Calculations on Ca1 Cd1 Ge1 P2 [P6₃mc, no. 186] ([11-20] axis strained uniaxially by +2%) with DFT-HSE06 yield a calculated smallest direct gap of 0.379 eV.

With HSE06@PBE, we obtain for germanium(IV) oxide [P6₃/mmc, no. 194] a calculated smallest direct gap of 4.855 eV. Experiment gives GeO2 (rutile, P42/mnm) a band gap of 4.6 eV.

Calculations on Cd2Zn2S3Se [P3m1] with GW (G0W0 from PBE) yield a calculated smallest direct gap of 1.595 eV.

Calculations on Mo1 Se8 W3 [Imm2, no. 44] with rev-vdW-DF2 yield a calculated smallest direct gap of 1.190 eV.